Computed values

Calculations on an In atom (with a share of the trapped electrons; neighbours O at 2.09, 2.25, 2.35, 2.40, 2.42 and 2.46 Å; nearest metal In at 2.90 Å; 6.41 Å from the defect) at interstitial H (charge -1; as a hydroxyl; nearest metals Ga at 2.3 Å, In at 2.6 Å, Ga at 2.7 Å, In at 3.0 Å and Ga at 3.5 Å) in amorphous indium-gallium oxide (2:1 In:Ga) with HSE06 ΔSCF on r²SCAN geometries (remark: not checked against measurements; a learned potential made the glass; it may ionize in a larger cell; metals trap two of the electrons, and in HSE06 such forms are almost never as stable as charge +1; includes a lasting rearrangement of the glass; without the cell's charged background, about 0.2 eV higher per unit of positive charge) yield a core-level In 3d binding-energy shift (relative to its element's mean in the defect-free film) of -0.73 eV. With HSE06 ΔSCF on r²SCAN geometries, we obtain for an In atom (with a share of the trapped electrons; neighbours O at 2.08, 2.09, 2.18 and 2.25 Å; nearest metal In at 3.03 Å; 5.25 Å from the defect) at interstitial H (charge -1; as a hydroxyl; nearest metals In at 2.6 Å, In at 2.6 Å, In at 2.8 Å, In at 2.9 Å and In at 3.0 Å) in amorphous In-Ga-Zn oxide (In:Ga:Zn = 10:1:1) (remark: not checked against measurements; a learned potential made the glass; it may ionize in a larger cell; metals trap two of the electrons, and in HSE06 such forms are almost never as stable as charge +1; includes a lasting rearrangement of the glass; without the cell's charged background, about 0.2 eV higher per unit of positive charge) a core-level In 3d binding-energy shift (relative to its element's mean in the defect-free film) of -0.16 eV. Calculations on the metal atom (of those within 4 Å) whose 1s level changes most at an O vacancy (charge +2) in amorphous indium-gallium oxide (3:1 In:Ga) with HSE06 ΔSCF on r²SCAN geometries (remark: not checked against measurements; a learned potential made the glass; without the cell's charged background, about 0.2 eV higher per unit of positive charge; some sites include a lasting rearrangement of the glass) yield a core-level In 3d binding-energy shift (relative to its element's mean in the defect-free film, mean over the 7 sites where it's bonded to 5 O) of 0.23 eV and a core-level In 3d binding-energy shift (relative to its element's mean in the defect-free film, mean over the 3 sites where it's bonded to 6 O) of 0.36 eV. With HSE06 ΔSCF on r²SCAN geometries, we obtain for an In atom (neighbours O at 2.11, 2.12, 2.17, 2.21 and 2.31 Å; H at 1.91 Å; nearest metal Ga at 3.27 Å; 1.92 Å from the defect) at interstitial H (charge -1; as H on metal; nearest metals In at 1.9 Å, In at 2.0 Å, Zn at 2.2 Å, Ga at 3.2 Å and Zn at 3.3 Å) in amorphous InGaZnO4 of low density (5.53 g/cm³) (remark: not checked against measurements; a learned potential made the glass; usually not the lowest form at this charge; without the cell's charged background, about 0.2 eV higher per unit of positive charge) a core-level In 3d binding-energy shift (relative to its element's mean in the defect-free film) of -0.40 eV. Calculations on an In atom (with a share of the trapped electrons; neighbours O at 2.14, 2.15, 2.20 and 2.22 Å; nearest metal In at 3.02 Å; 1.61 Å from the defect) at an O vacancy (charge 0; the missing O was bonded to 4 In; nearest metals In at 1.6 Å, In at 2.0 Å, In at 2.2 Å, In at 2.6 Å and Ga at 3.7 Å) in amorphous In-Ga-Zn oxide (In:Ga:Zn = 4:1:1) with LAK ΔSCF on r²SCAN geometries (remark: not checked against measurements; a learned potential made the glass; it may ionize in a larger cell) yield a core-level In 3d binding-energy shift (relative to its element's mean in the defect-free film) of -0.51 eV. With HSE06 ΔSCF on r²SCAN geometries, we obtain for an In atom (neighbours O at 2.04, 2.04, 2.18, 2.18 and 2.29 Å; nearest metal Zn at 2.92 Å; 2.57 Å from the defect) at interstitial H (charge +1; as a hydroxyl; nearest metals In at 2.6 Å, Ga at 2.6 Å, In at 2.7 Å, Ga at 2.8 Å and In at 2.8 Å) in a-InGaZnO (In:Ga:Zn = 2:1:1) (remark: not checked against measurements; a learned potential made the glass; without the cell's charged background, about 0.2 eV higher per unit of positive charge) a core-level In 3d binding-energy shift (relative to its element's mean in the defect-free film) of 0.53 eV. Calculations on an In atom (neighbours O at 2.01, 2.04, 2.06 and 2.12 Å; nearest metal Ga at 3.21 Å) in amorphous In-Ga-Zn oxide (In:Ga:Zn = 1:3:2) (defect-free, quenched sample 1) with r²SCAN ΔSCF (remark: not checked against measurements; a learned potential made the glass) yield a core-level In 3d binding-energy shift (relative to its element's mean in the defect-free film) of 0.05 eV. Calculations on an In atom (neighbours O at 2.05, 2.14 and 2.15 Å; H at 1.80 and 2.18 Å; nearest metal Zn at 3.25 Å; 1.8 Å from the defect) at an O vacancy holding two H (charge 0; as two H on metals; the missing O was bonded to 2 In and 1 Ga; nearest metals In at 1.8 Å, Ga at 2.1 Å, In at 2.4 Å, Ga at 3.1 Å and Zn at 3.4 Å) in a-InGaZnO (In:Ga:Zn = 3:1:2) with LAK ΔSCF on r²SCAN geometries (remark: not checked against measurements; a learned potential made the glass; includes a lasting rearrangement of the glass) yield a core-level In 3d binding-energy shift (relative to its element's mean in the defect-free film) of 0.11 eV. With LAK ΔSCF on r²SCAN geometries, we obtain for an In atom (with a share of the trapped electrons; neighbours O at 2.18, 2.21, 2.21, 2.34 and 2.36 Å; nearest metal In at 2.90 Å; 2.64 Å from the defect) at interstitial H (charge -1; as a hydroxyl; nearest metals In at 2.6 Å, In at 2.6 Å, Zn at 2.7 Å, Zn at 2.8 Å and Zn at 3.0 Å) in amorphous In-Ga-Zn oxide (In:Ga:Zn = 2:1:2) (remark: not checked against measurements; a learned potential made the glass; it may ionize in a larger cell; metals trap two of the electrons, and in HSE06 such forms are almost never as stable as charge +1; includes a lasting rearrangement of the glass; without the cell's charged background, about 0.2 eV higher per unit of positive charge) a core-level In 3d binding-energy shift (relative to its element's mean in the defect-free film) of -0.53 eV. Calculations on an In atom (neighbours O at 2.13, 2.13, 2.13, 2.15 and 2.21 Å; nearest metal In at 3.16 Å; 2.47 Å from the defect) at an O vacancy (charge +2; the missing O was bonded to 3 In; nearest metals In at 2.5 Å, In at 2.9 Å, In at 3.2 Å, In at 3.6 Å and In at 3.8 Å) in amorphous In2O3 with LAK ΔSCF on r²SCAN geometries (remark: not checked against measurements; a learned potential made the glass; includes a lasting rearrangement of the glass; without the cell's charged background, about 0.2 eV higher per unit of positive charge) yield a core-level In 3d binding-energy shift (relative to its element's mean in the defect-free film) of 0.41 eV. Calculations on an In atom (with a share of the trapped electrons; neighbours O at 2.02, 2.08 and 2.51 Å; nearest metal In at 2.72 Å; 2.62 Å from the defect) at an O vacancy holding one H (charge -1; as H on metal; the missing O was bonded to 2 In and 2 Ga; nearest metals Ga at 1.9 Å, Ga at 2.4 Å, In at 2.5 Å, In at 2.6 Å and In at 2.7 Å) in amorphous In-Ga oxide (In:Ga = 1:2) with r²SCAN ΔSCF (remark: not checked against measurements; a learned potential made the glass; metals trap two of the electrons, and in HSE06 such forms are almost never as stable as charge +1; without the cell's charged background, about 0.2 eV higher per unit of positive charge) yield a core-level In 3d binding-energy shift (relative to its element's mean in the defect-free film) of -0.22 eV. Calculations on an In atom (with a share of the trapped electrons; neighbours O at 2.16, 2.34, 2.40 and 2.64 Å; nearest metal Ga at 2.94 Å; 2.52 Å from the defect) at an O vacancy holding one H (charge -1; as H on metal; the missing O was bonded to 1 In and 2 Ga; nearest metals Ga at 1.9 Å, In at 2.5 Å, Ga at 2.7 Å, In at 3.0 Å and In at 3.6 Å) in a-InGaZnO (In:Ga:Zn = 1:2:1) with LAK ΔSCF on r²SCAN geometries (remark: not checked against measurements; a learned potential made the glass; metals trap two of the electrons, and in HSE06 such forms are almost never as stable as charge +1; includes a lasting rearrangement of the glass; without the cell's charged background, about 0.2 eV higher per unit of positive charge) yield a core-level In 3d binding-energy shift (relative to its element's mean in the defect-free film) of -0.69 eV. With HSE06 ΔSCF on r²SCAN geometries, we obtain for an In atom (neighbours O at 2.07, 2.09, 2.18 and 2.27 Å; H at 1.79 Å; nearest metal Ga at 3.04 Å; 1.79 Å from the defect) at interstitial H (charge -1; as H on metal; nearest metals In at 1.8 Å, In at 2.1 Å, Ga at 2.9 Å, In at 3.0 Å and Ga at 3.4 Å) in a-InGaZnO (In:Ga:Zn = 2:3:1) (remark: not checked against measurements; a learned potential made the glass; usually not the lowest form at this charge; without the cell's charged background, about 0.2 eV higher per unit of positive charge) a core-level In 3d binding-energy shift (relative to its element's mean in the defect-free film) of -0.42 eV. With LAK ΔSCF on r²SCAN geometries, we obtain for an In atom (neighbours O at 2.00, 2.11, 2.13, 2.22 and 2.46 Å; nearest metal Ga at 2.89 Å; 2.68 Å from the defect) at an O vacancy (charge +2; the missing O was bonded to 2 In and 1 Zn; nearest metals Zn at 2.2 Å, In at 2.3 Å, In at 2.7 Å, Zn at 3.2 Å and In at 3.3 Å) in a-InGaZnO (In:Ga:Zn = 5:1:3) (remark: not checked against measurements; a learned potential made the glass; without the cell's charged background, about 0.2 eV higher per unit of positive charge) a core-level In 3d binding-energy shift (relative to its element's mean in the defect-free film) of 1.07 eV. Calculations on an In atom (neighbours O at 2.06, 2.09, 2.25 and 2.49 Å; H at 1.82 Å; nearest metal Zn at 3.28 Å; 1.82 Å from the defect) at interstitial H (charge -1; as H on metal; nearest metals In at 1.8 Å, In at 2.0 Å, Ga at 2.8 Å, Zn at 3.3 Å and Zn at 3.4 Å) in a-InGaZnO (In:Ga:Zn = 4:2:3) with r²SCAN ΔSCF (remark: not checked against measurements; a learned potential made the glass; usually not the lowest form at this charge; includes a lasting rearrangement of the glass; without the cell's charged background, about 0.2 eV higher per unit of positive charge) yield a core-level In 3d binding-energy shift (relative to its element's mean in the defect-free film) of 0.23 eV. With HSE06 ΔSCF on r²SCAN geometries, we obtain for an In atom (neighbours O at 2.07, 2.10, 2.11, 2.11 and 2.22 Å; nearest metal Ga at 3.18 Å) in amorphous In-Ga-Zn oxide (In:Ga:Zn = 3:1:1) (defect-free, quenched sample 2) (remark: not checked against measurements; a learned potential made the glass) a core-level In 3d binding-energy shift (relative to its element's mean in the defect-free film) of -0.04 eV.